{"formula": "Sr2Hg4Nb3O10", "sg": "Cmmm", "case": "(010) surface", "xc": "r²SCAN+rVV10", "surface energy [J/m2]": 0.3}
{"formula": "V2Au3N", "sg": "P-3m1, #164", "xc": "r²SCAN", "heat of formation [eV atom⁻¹]": -0.5}
{"formula": "DyRhGa5", "sg": "P4/mmm, #123", "xc": "r²SCAN", "modulus of rigidity [GPa]": 53, "Young modulus [GPa]": 134}
{"formula": "MnZn3", "sg": "P6_3/mmc, #194", "case": "(21-30) surface plane", "xc": "r²SCAN", "electron work function [eV]": 4.4}
{"formula": "MnNiSi4", "sg": "P4/mmm, #123", "xc": "r²SCAN", "heat of formation [eV atom⁻¹]": -0.2}
{"formula": "Cd2Ge2Te3Se", "sg": "R3m, #160", "xc": "DD-RSH-CAM with spin-orbit coupling", "offset of the lowest direct gap above the band gap calculated with DD-RSH-CAM [eV]": 0.08}
{"formula": "GeSb12O20", "sg": "I23, #197", "xc": "HSE06", "net magnetization [Bohr magnetons per atom]": 0.0}
{"formula": "Ti4Be5Si3", "sg": "P2/m, #10", "case": "spin-orbit: if heavy", "xc": "r²SCAN", "minimum over directions of the phonon-limited resistivity ρ at 300 K (r2SCAN, with SOC correction if any) [μΩ cm]": 14.43, "r2SCAN electrical resistivity anisotropy ratio (max/min, including any SOC correction)": 2.03, "phonon-limited resistivity at 77 K from the Ziman formula (r2SCAN, including any spin-orbit correction) [μΩ cm]": 0.92, "temperature coefficient of the phonon-limited resistivity at 300 K [% per K]": 0.453, "Drude relaxation time at 300 K (r2SCAN, with any spin-orbit correction) [fs]": 33.7, "r2SCAN plasma energy including any spin-orbit correction [eV]": 2.75}
{"formula": "Ni3Sb", "sg": "I4/mmm, #139", "lab value": "Ni3Sb (δ, Pmmn): formation enthalpy -75.3 kJ/mol, or -0.195 eV/atom", "xc": "r²SCAN", "heat of formation [eV atom⁻¹]": -0.1}
{"formula": "Cs3Hf3Ge3TaO16", "sg": "R3m, #160", "case": "(11-20) surface plane", "xc": "r²SCAN", "surface energy [J/m2]": 1.1}
{"formula": "Na3Li3Lu4O9", "sg": "P2/m, #10", "xc": "HSE06", "high-frequency relative permittivity": 3.20, "minimum optical phonon frequency at q = 0 [1/cm]": 12, "highest zone-centre vibrational frequency including the LO shift [1/cm]": 785}
{"formula": "SrPbCu4O4", "sg": "P-1, #2", "case": "temperature: 300", "xc": "Boltzmann equation in r²SCAN+U", "isotropically averaged lattice contribution to the thermal conductivity at 300 K (DFT+U, r2SCAN functional) [W/mK]": 0.85, "lowest directional κL at 300 K (r2SCAN+U, phonon BTE) [W/mK]": 0.77, "r2SCAN+U Boltzmann-transport phonon thermal conductivity anisotropy factor (highest/lowest direction) at T = 300 K": 1.24, "average phonon linewidth-to-frequency ratio at 300 K from the Boltzmann transport equation with r2SCAN+U [%]": 5.22, "wave-like tunneling fraction of the lattice thermal conductivity at 300 K from the Boltzmann transport equation with r2SCAN+U [%]": 44.55}
{"formula": "HfNb2C3", "sg": "P-3m1, #164", "case": "spin-orbit: if heavy", "xc": "Ziman's formula (on r²SCAN's electron-phonon coupling, with PBEsol's spin-orbit correction)", "temperature coefficient of the phonon-limited resistivity at 300 K [% per K]": 0.423}
{"formula": "PdBe2", "sg": "R-3m, #166", "case": "spin-orbit: if heavy", "xc": "r²SCAN", "logarithmic average phonon frequency ω_log [meV]": 24.9, "r2SCAN London penetration depth λL in the clean limit, including any SOC correction [nm]": 49, "ξ0 (clean limit, r2SCAN + any SOC correction) [nm]": 1094, "λ × mean-squared phonon energy from r2SCAN (SOC correction included, if any) [meV²]": 668}
{"formula": "Hg2CdZnTe4", "sg": "I-42m, #121", "case": "temperature: 600, bands: hse06, carriers: holes, doping: 19", "xc": "AMSET without the carriers' screening of phonons (r²SCAN's bands fitted to HSE06's, with spin-orbit coupling)", "thermoelectric power from AMSET for 10¹⁹ holes/cm³ at 600 K [uV/K]": 357, "maximum p-type power factor at 600 K from AMSET [μW/(cm K²)]": 12.5, "peak thermoelectric power factor (PF) for holes along the most favorable axis calculated with AMSET at 600 K [μW/(cm K²)]": 12.9, "AMSET p-type PF_best/PF_worst at 600 K and the optimal doping for the best axis": 1.1, "dimensionless figure of merit at 600 K, optimized over hole concentration, for an assumed phonon thermal conductivity": 0.52}
{"formula": "Ba3IrN3", "sg": "P6_3/m, #176", "xc": "r²SCAN", "modulus of rigidity [GPa]": 30, "Young modulus [GPa]": 77}